formation of GeF₃(SiH₃) and SiH₄ from HF and GeF₂(SiH₃)₂ in aqueous solution, solutes in molecular (undissociated) form, 1 M in pure water, implicit solvation only; LC-ωPBE-D3(BJ)/SMD//B3LYP-D4 (remark: checked against only a few measurements; the continuum hydrates HF too weakly); reaction free energy at 25 °C: -49.4 kJ mol⁻¹
aqueous-phase reaction of CH₃COOH with Si(OH)(OSiH₃)₃ to form Si(OH)(OSiH₃)₂(OC(O)(CH₃)) and SiH₃(OH), solutes in molecular (undissociated) form, 1 M in pure water, implicit solvation only; r2SCAN-D4/SMD//B3LYP-D4 (remark: checked against only a few measurements); reaction free energy at 25 °C: 27.0 kJ mol⁻¹
formation of GeH₄ and GeH(OH)₃ from H₂O and GeH(OH)₂(GeH₃) in aqueous solution, solutes in molecular (undissociated) form, 1 M in pure water, implicit solvation only; DLPNO-CCSD(T)/CBS//B3LYP-D4 plus ωB97M-V/SMD solvation (remark: checked against only a few measurements); reaction free energy at 25 °C: -17.3 kJ mol⁻¹
formation of NH₃ and ZrCl(OH)₃ from HCl and Zr(OH)₃(NH₂) in aqueous solution, solutes in molecular (undissociated) form, 1 M in pure water, implicit solvation only; PBE0-D3(BJ)/SMD//B3LYP-D4 (remark: checked against only a few measurements); reaction free energy at 25 °C: -105.8 kJ mol⁻¹
the aqueous reaction SiF3(OSiH3) + NH3 → SiF3(NH2) + SiH3(OH), undissociated molecules at 1 mol/L in pure water, no explicit solvent; r2SCAN-D4/SMD//B3LYP-D4 (remark: checked against only a few measurements); reaction free energy at 25 °C: 34.7 kJ mol⁻¹
formation of CH₃COOH and SiH(SiH₃)₂(OSiH₃) from CH₃C(O)OOH and SiH(SiH₃)₃ in aqueous solution, solutes in molecular (undissociated) form, 1 M in pure water, implicit solvation only; PBE0-D3(BJ)/SMD//B3LYP-D4 (remark: checked against only a few measurements); reaction free energy at 25 °C: -452.6 kJ mol⁻¹
formation of CH₃COOH and Si(OH)(SiH₃)(OSiH₃)₂ from CH₃C(O)OOH and SiH(SiH₃)(OSiH₃)₂ in aqueous solution, solutes in molecular (undissociated) form, 1 M in pure water, implicit solvation only; ωB97M-V/C-PCM//B3LYP-D4 (remark: checked against only a few measurements); reaction free energy at 25 °C: -447.9 kJ mol⁻¹
formation of CH₃COOH and Ge(OH)₃(OSnH₃) from CH₃C(O)OOH and Ge(OH)₃(SnH₃) in aqueous solution, solutes in molecular (undissociated) form, 1 M in pure water, implicit solvation only; LC-ωPBE-D3(BJ)/SMD//B3LYP-D4 (remark: checked against only a few measurements); reaction free energy at 25 °C: -361.1 kJ mol⁻¹
formation of SiH₂F(OH) and SiH₃(OH) from HF and SiH₂(OH)(SiH₂OH) in aqueous solution, solutes in molecular (undissociated) form, 1 M in pure water, implicit solvation only; LC-ωPBE-D3(BJ)/SMD//B3LYP-D4 (remark: checked against only a few measurements; the continuum hydrates HF too weakly); reaction free energy at 25 °C: -146.8 kJ mol⁻¹
formation of HCl and SiF(OH)₂(OSiH₃) from HF and SiCl(OH)₂(OSiH₃) in aqueous solution, solutes in molecular (undissociated) form, 1 M in pure water, implicit solvation only; ωB97M-V/C-PCM//B3LYP-D4 (remark: checked against only a few measurements); reaction free energy at 25 °C: -48.1 kJ mol⁻¹
formation of SiH₂(OH)₂ and AsH₃ from H₂O and SiH₂(OH)(AsH₂) in aqueous solution, solutes in molecular (undissociated) form, 1 M in pure water, implicit solvation only; ωB97M-V/C-PCM//B3LYP-D4 (remark: checked against only a few measurements); reaction free energy at 25 °C: -87.2 kJ mol⁻¹
formation of GeH₂Cl(GeH₃) and GeH₄ from HCl and GeH₂(GeH₃)₂ in aqueous solution, solutes in molecular (undissociated) form, 1 M in pure water, implicit solvation only; DLPNO-CCSD(T)/CBS//B3LYP-D4 plus ωB97M-V/SMD solvation (remark: checked against only a few measurements); reaction free energy at 25 °C: -39.1 kJ mol⁻¹
formation of GeH₂Cl(GeH₃) and GeH₃Cl from Cl₂ and GeH₂(GeH₃)₂ in aqueous solution, solutes in molecular (undissociated) form, 1 M in pure water, implicit solvation only; LC-ωPBE-D3(BJ)/SMD//B3LYP-D4 (remark: checked against only a few measurements); reaction free energy at 25 °C: -303.4 kJ mol⁻¹
formation of Si(OH)(OCH₃)₂(CH₂CH₂CH₃) and CH₃OH from Si(OCH₃)₃(CH₂CH₂CH₃) and H₂O in aqueous solution, solutes in molecular (undissociated) form, 1 M in pure water, implicit solvation only; PBE0-D3(BJ)/SMD//B3LYP-D4 (remark: checked against only a few measurements); reaction free energy at 25 °C: -9.7 kJ mol⁻¹
formation of SiF₃(OH) and SiF(OH)₃ from H₂O and SiF(OH)₂(OSiF₃) in aqueous solution, solutes in molecular (undissociated) form, 1 M in pure water, implicit solvation only; DLPNO-CCSD(T)/CBS//B3LYP-D4 plus ωB97M-V/SMD solvation (remark: checked against only a few measurements); reaction free energy at 25 °C: -1.4 kJ mol⁻¹
formation of Si(OH)(GeH₃)₂(SiH₃) and H₂ from H₂O and SiH(GeH₃)₂(SiH₃) in aqueous solution, solutes in molecular (undissociated) form, 1 M in pure water, implicit solvation only; r2SCAN-D4/SMD//B3LYP-D4 (remark: checked against only a few measurements); reaction free energy at 25 °C: -42.1 kJ mol⁻¹